DFT results

Task: estimate the r2SCAN result for orthorhombic holmium palladium germanide Ho₂PdGe₆ in Amm2, orthorhombic (remark: 4f moments left out).
Answer: magnetic moment per atom 0.00 μB per atom

Task: estimate the r2SCAN result for hexagonal molybdenum tetraboride in P6₃/mmc, hexagonal.
Answer: magnetic moment per atom 0.00 μB per atom

Q: What does HSE06 give for monoclinic Sr₃Ca₂YAlSn₅O₁₈ in P2₁, monoclinic?
A: The magnetic moment per atom is 0.00 μB per atom.

Task: estimate the r2SCAN result for trigonal magnesium zirconium nitride MgZr₂N₃ in P3̄m1, trigonal.
Answer: magnetic moment per atom 0.00 μB per atom

Task: estimate the r2SCANh result for tetragonal Li₂Zn₃GeP₄ in P4̄2m, tetragonal.
Answer: magnetic moment per atom 0.00 μB per atom

Q: What does r2SCAN+rVV10 give for Y2SeI2 in P-3m1?
A: The magnetic moment per atom is 0.00 μB per atom.

Task: estimate the r2SCAN result for orthorhombic TaMo intermetallic in Cmmm, orthorhombic.
Answer: magnetic moment per atom 0.00 μB per atom

Q: What does revTPSS give for orthorhombic Ce₂NbCo₂ intermetallic in Immm, orthorhombic?
A: The magnetic moment per atom is 0.00 μB per atom.

Task: estimate the r2SCAN+rVV10 result for orthorhombic strontium yttrium oxide Sr₉Y₂O₁₂ in Cmmm, orthorhombic.
Answer: magnetic moment per atom 0.00 μB per atom

Q: What does HSE06+D3 give for AgBiO2 in Pca21?
A: The magnetic moment per atom is 0.00 μB per atom.

Q: What does r2SCAN+U give for Zr2W2O7 in Fd-3m?
A: The magnetic moment per atom is 0.00 μB per atom.

Task: estimate the r2SCAN+rVV10 result for cubic SnH₂F₂ in Im3̄m, cubic.
Answer: magnetic moment per atom 0.00 μB per atom

Task: estimate the HSE06 result for monoclinic palladium titanium oxide PdTi₃O₇ in P2₁/m, monoclinic.
Answer: magnetic moment per atom 0.00 μB per atom

Task: estimate the r2SCAN+rVV10 result for tetragonal niobium iron tin telluride Nb₂Fe₂SnTe in P4̄m2, tetragonal.
Answer: magnetic moment per atom 0.00 μB per atom

Task: estimate the r2SCAN result for trigonal LiOsPt intermetallic in P3m1, trigonal.
Answer: magnetic moment per atom 0.00 μB per atom

Task: estimate the r2SCAN result for tetragonal KNaEuNbO₅ in P4/nmm, tetragonal (remark: the magnetic order is undecided).
Answer: magnetic moment per atom 0.67 μB per atom